compound & symmetry & system & method & remark & result \\
\hline
SrLaAsS & R3m, #160 & neutral S self-interstitial, relative to the pure elements, supercell of 28 atoms & LDA & doubtful: it includes the strain energy of another functional's geometry & E$_f$ -0.20 eV \\
Sc4SbS3 & P63/mmc & neutral Sb-on-Sc antisite (next to 3 S and 3 Sb), 48-atom cell & HSE06 & - & mean density of states in a window of roughly ±0.4 eV centred on E$_F$ 0.371 states/eV per atom \\
Sn$_2$Se$_3$ & R-3m, #166 & atomically thin sheet, 3L & PBEsol+D3(BJ) & - & vacuum work function 4.91 eV \\
Hf$_4$AlC$_2$Se & P-6m2, #187 & neutral Se monovacancy, supercell size: 32 atoms & MS-PBEl & - & mean density of states in a window of roughly ±0.4 eV centred on E$_F$ 0.279 states/eV per atom \\
TiSn3S8 & P3m1 & I substituting for S (site 7 of 8), 1 in 24 & rVV10 & doubtful: the moment doesn't fit the electron count, so bands are partly filled on this k-mesh & net spin magnetic moment per cell 0.577 μ_B; maximum local spin moment 0.080 μ_B \\
6R-TaSe$_2$ & - & Sr incorporated on the Ta sublattice (site 1 of 2), 1/8 substitution & optB88-vdW & - & mean density of states in a window of roughly ±0.4 eV centred on E$_F$ 0.494 states/eV per atom \\
In$_3$PAs$_2$ & P3m1, #156 & neutral In monovacancy (site 3 of 6), supercell size: 48 atoms & PBEsol & doubtful: the moment doesn't fit the electron count, so bands are partly filled on this k-mesh & theoretical HOMO-LUMO gap 0.000 eV \\
Zr$_2$TiN$_2$ & C2/m, #12 & (1 0 0) facet, film thickness 9.2 Å & PBEsol & - & vacuum work function 2.91 eV \\
La$_2$SnSe$_5$ & Pbam, #55 & (1 0 0) facet, film thickness 4.0 Å & MACE-MPA-0 (machine-learned potential) & - & surface energy per unit area 0.42 J m⁻² \\
PtPd$_2$Te$_6$ & R-3, #148 & (10-10) facet, film thickness 8.1 Å & HSE06 & - & theoretical electronic band gap 0.00 eV \\
Ge5S2Se2Te & Cm & neutral Ge vacancy (next to 4 S, 1 Se and 1 Te), 30-atom cell & PBEsol & - & theoretical maximum gap around the Fermi energy 0.402 eV; theoretical HOMO-LUMO gap 0.000 eV \\
SrPb$_3$S$_4$ & Cmmm, #65 & Sb incorporated on the S sublattice (next to 5 Pb and 1 Sr), 1/16 substitution & r2SCAN+rVV10 & doubtful & net spin magnetic moment per cell 0.407 μ_B; maximum local spin moment 0.142 μ_B \\
SrRhAs & P6$_3$/mmc, #194 & (11-20) facet, film thickness 8.3 Å & r2SCAN & - & surface energy per unit area 0.97 J m⁻² \\
YPtZnAl2 & I4mm & neutral H interstitial, 25-atom cell, from the pure elements & LDA & doubtful: it includes the strain energy of another functional's geometry & E$_f$ -0.13 eV \\
Ir$_2$Rh & I4$_1$/amd, #141 & (0 0 1) facet, film thickness 11.4 Å & optB88-vdW & - & mean density of states in a window of roughly ±0.2 eV centred on E$_F$ 1.131 states/eV per atom \\
Sn$_3$GeSi$_2$ & Cm, #8 & (0 1 0) facet, d$_{slab}$ = 4.2 Å, hydrogen termination & HSE06 & - & IP 5.27 eV \\
InGaF$_6$ & R-3, #148 & (11-20) facet, film thickness 12.9 Å & HSE06 & - & surface energy per unit area 0.71 J m⁻² \\
Pd$_2$Te & I4/mmm, #139 & (0 0 1) facet, film thickness 4.1 Å & PBEsol & doubtful & mean density of states in a window of roughly ±0.2 eV centred on E$_F$ 0.451 states/eV per atom \\
rutile GeO$_2$ & - & (1 0 0) facet, film thickness 11.1 Å & LDA & - & IP 8.58 eV \\
InGa$_2$As$_2$Sb & I-4m2, #119 & Mg incorporated on the Ga sublattice, 1/10 substitution & r2SCAN & - & lattice parameter a 4.220 angstrom; cell length c 18.07 angstrom; ⟨d⟩ from the doped site to its 4 NNs 2.675 angstrom; atomic volume change ΔΩ/Ω$_0$ 0.841 % \\
Pb$_3$CdSSe$_3$ & Cm, #8 & (0 1 0) facet, film thickness 8.4 Å & SevenNet-0 (machine-learned potential) & - & surface energy per unit area 0.17 J m⁻² \\
CdHgZn$_3$Te$_5$ & Cm, #8 & - & r2SCAN & - & m$_e$* 0.08 m₀ \\
ZrCu$_2$Sn & P6$_3$/mmc, #194 & Hf incorporated on the Zr sublattice, 1/8 substitution & r2SCAN & - & lattice parameter a 4.291 angstrom; cell length c 8.432 angstrom; ⟨d⟩ from the doped site to its 14 NNs 2.998 angstrom; atomic volume change ΔΩ/Ω$_0$ -0.204 % \\
Rb$_2$NaMnF$_6$ & I4/mmm, #139 & (1 0 0) facet, film thickness 5.9 Å & r2SCAN & - & conduction band minimum below the vacuum level 3.54 eV \\
Mg$_{14}$AgIn & P4/mmm, #123 & - & HSE12 & - & mean density of states in a window of roughly ±0.4 eV centred on E$_F$ 0.355 states/eV per atom \\
Sr$_3$LaPd$_4$ & P4/mmm, #123 & neutral Sr monovacancy (8-fold site), supercell size: 32 atoms & r2SCAN & - & mean density of states in a window of roughly ±0.4 eV centred on E$_F$ 0.372 states/eV per atom \\
La$_2$GaTe & R-3m, #166 & - & PBEsol & - & B$_0$ 55 GPa \\
PuOBr & P4/nmm, #129 & (1 0 0) facet, film thickness 8.1 Å & HSE06 & doubtful & conduction band minimum below the vacuum level 2.13 eV \\
Ta$_3$Mo$_5$ & I4mm, #107 & (1 0 0) facet, film thickness 11.2 Å & r2SCAN+SOC & doubtful: it includes the strain energy of another functional's geometry & surface energy per unit area 2.99 J m⁻² \\
In$_2$Al$_2$SSe$_3$ & Pm, #6 & - & r2SCAN+D3(BJ) & - & E$_{form}$ -0.80 eV atom⁻¹ \\
Mg$_2$Fe$_3$P & R-3m, #166 & neutral Mg-on-Fe antisite, supercell size: 24 atoms & HSEsol & not the ground state; doubtful: the cells may be in different spin or electronic states, so their differences needn't come from the stated change & mean density of states in a window of roughly ±0.4 eV centred on E$_F$ 0.329 states/eV per atom; near-E$_F$ spin polarization -21.41 %; net spin magnetic moment per cell 27.09 μ_B \\
GaAl$_2$As$_2$Sb & P1, #1 & neutral Ga-on-As antisite (site 2 of 4), supercell size: 48 atoms & LDA & doubtful & net spin magnetic moment per cell 0.498 μ_B; maximum local spin moment 0.142 μ_B \\